DFT results

formula & symmetry & case & method & remark & result & measured \\
\hline
tetragonal AgCuAlInSe4 & I-4 & - & HSE03 & - & conduction-band effective mass 0.12 m_0 & - \\
triclinic C8H6BrN3O2 & P-1 & under biaxial strain of +2.4% in the (001) plane & r²SCAN+rVV10 & - & hole effective mass (harmonic mean over directions) 2.247 m_0; total energy per atom referenced to zero strain 0.918 meV/atom; avg. in-plane stress (+ = tension) 0.527 GPa & - \\
TlPbI3 & Cmcm & - & PBEsol & - & conduction-band effective mass 0.32 m_0 & - \\
Mn3Pt7 & C2/m & -1% uniaxial strain along [010] & PBEsol & - & electronic DOS in a window of about ±0.2 eV centered on the Fermi energy 0.859 states/eV per atom; degree of spin polarisation around EF 36.13 %; max. atomic spin moment ms 3.703 Bohr magnetons; total energy per atom referenced to zero strain 0.726 meV/atom; uniaxial stress (tension positive) -1.626 GPa & - \\
tetragonal PtPdSn4 & P4/mmm & - & PET-OMat-S (machine-learned potential) & without LO-TO splitting & top zone-centre optical mode 151 cm-1 & - \\
triclinic C31H27NO & P1 & under biaxial strain of +1.2% in the (100) plane & CHGNet 0.3.0+D3(BJ) (machine-learned potential) & - & total energy per atom referenced to zero strain 0.059 meV/atom; avg. in-plane stress (+ = tension) 0.084 GPa & - \\
Na2SeS & P63mc & - & GLLB-SC & doubtful & hole effective mass (harmonic mean over directions) 1.056 m_0 & - \\
Pb2HfZrO6 & Fm-3m & - & r²SCAN & - & formation energy -2.69 eV/atom & - \\
hexagonal HfCuSi & P6_3/mmc & - & HSE12s & - & electronic DOS in a window of about ±0.2 eV centered on the Fermi energy 0.288 states/eV per atom & - \\
Ba3V2O8 & R-3m & - & r²SCAN & - & conduction-band effective mass 2.17 m_0 & - \\
orthorhombic Mg3Cu2O5 & Immm & - & SevenNet-l3i5 (machine-learned potential) & without LO-TO splitting & top zone-centre optical mode 782 cm-1 & - \\
cubic ScB12 & Fm-3m & P = 4.5 GPa & HSE06 & - & calculated energy band gap 0.00 eV & ScB12 (phase not stated) at ambient pressure: band gap = 0 eV (a metal, no gap) \\
tetragonal Mn4Fe4Ni & I4/mmm & - & MEAM (force field) & - & compression modulus 151 GPa & - \\
KNaTa2O6 & Amm2 & +1.5% biaxial strain in the (100) plane & PBEsol & - & min. optical phonon freq. at Γ (imag. as negative) 70.23 cm-1; average ε∞ 5.141; orientationally averaged refractive index in the long-wavelength limit 2.267 & - \\
orthorhombic Al4CO4 & Cmc2_1 & +2% (001) biaxial strain, out-of-plane dimension fixed & PET-OMat-S (machine-learned potential) & - & total energy per atom referenced to zero strain 9.282 meV/atom; avg. in-plane stress (+ = tension) 5.628 GPa & - \\
cubic Y2V2O7 & Fd-3m & P = 1.5 GPa & r²SCAN & - & degree of spin polarisation around EF 100 %; max. atomic spin moment ms 1.057 Bohr magnetons & - \\
VPO5 & P4/nmm & started as P4/n & RPA@r²SCAN & - & formation energy -2.30 eV/atom & VPO5 (phase not stated): formation enthalpy = -1658.5 kJ/mol (298 K) \\
CdCN2 & R-3m & -2.4% biaxial strain in the (0001) plane & r²SCAN & - & total energy per atom referenced to zero strain 7.168 meV/atom; avg. in-plane stress (+ = tension) -3.440 GPa & - \\
orthorhombic Mg2NiSe4 & Imma & - & PBEsol & doubtful: it relaxed to a cell whose proportions differ from the given one's by over 8% & volume per atom 21.6 A^3/atom & - \\
tetragonal Pt2In & I4/mmm & P = 15 GPa & RPA@r²SCAN & - & ΔH relative to P63/mmc 58.73 meV/atom & - \\
MgZr3As & Pm-3m & - & AM05 & - & formation energy -0.05 eV/atom & - \\
cubic ScPtAgAl & F-43m & - & r²SCAN+D3(BJ)-ATM & - & formation energy -0.81 eV/atom & - \\
monoclinic Zr4RuSi4 & C2/m & - & PBEsol+DMFT & - & maximum dynamically screened moment of a d shell in the paramagnetic state 0.088 Bohr magnetons; max. instantaneous d moment 1.469 Bohr magnetons; ratio of the quasiparticle effective mass to the band mass 1.037 & - \\
cubic TaCoNiTi & F-43m & - & PET-OMat-S (machine-learned potential) & - & min. optical phonon freq. at Γ (imag. as negative) 78.45 cm-1 & - \\